Simulation summary

When orthorhombic KAuNpTe3 in Cmcm is calculated with r2SCAN+rVV10, the energy of formation is -0.98 eV/atom.
When orthorhombic FeSO4·2H2O in Pccn is calculated with r2SCAN+U, the energy of formation is -1.37 eV/atom.
When orthorhombic BaCuPu2N4 in Cmcm is calculated with r2SCAN, the energy of formation is -1.07 eV/atom.
We ran r2SCAN on rhombohedral Na2Pt3Ga in R-3m and found that its energy of formation is -0.57 eV/atom.
We ran r2SCAN on trigonal BiGaSbO6 in P-31c and found that its energy of formation is -1.52 eV/atom.
When orthorhombic CoGa2IrO8 in Cmmm is calculated with r2SCAN+U, the energy of formation is -1.35 eV/atom.
When monoclinic KCoRhSe3 in P2_1/m is calculated with r2SCAN, the energy of formation is -0.70 eV/atom.
When orthorhombic Sr3TeO4I2 in Amm2 is calculated with r2SCAN, the energy of formation is -2.33 eV/atom.
When orthorhombic PuI3Br in Imma is calculated with r2SCAN+rVV10, the energy of formation is -1.18 eV/atom.
We ran r2SCAN on monoclinic KLa2RuO6 in P2_1/c and found that its energy of formation is -2.56 eV/atom.
We ran r2SCAN+rVV10 on monoclinic C8H20Cl3NPd in C2/m and found that its energy of formation is -0.28 eV/atom.
When monoclinic HgAu2Te2 in C2/m is calculated with r2SCAN+rVV10, the energy of formation is -0.03 eV/atom.